* SiO2 (I41/amd, No. 141), boron-on-silicon substitution (B_Si), on 1 of 10 sublattice sites: PBEsol net spin moment of the cell 1 μB, largest spin moment on one atom 0.161 μB
* BiSbSeTe2 (R3m, No. 160), freestanding sheet, 2-layer slab: PBE+D4 (remark: doubtful) ionization energy 5.0 eV
* SiGeCOS (Cc, No. 9): LAK (remark: doubtful: it includes the strain energy of another functional's geometry) energy of mixing from Ge2COS and Si2COS in the Cc structure 8.971 meV/atom
* NbWS2Se2 (Cm, No. 8): PBE+D3(BJ) formation energy -0.9 eV/atom